Simulation summary

| formula | symmetry | case | theory | result |
|---|---|---|---|---|
| 2H-CuGaO2 | P63/mmc | - | LDA | static dielectric constant 10.1 |
| TaVO5 | Pmm2 | +1.5% shear strain between [010] and [001] | LDA | calculated band gap 0.81 eV |
| tetragonal Sr3ZrSn2O9 | P4/mmm | - | PBE | calculated smallest direct gap 1.554 eV |
| berndtite (SnS2) | P-3m1 | - | r2SCAN+D3(BJ) | energy relative to the P63mc structure -0.31 meV/atom |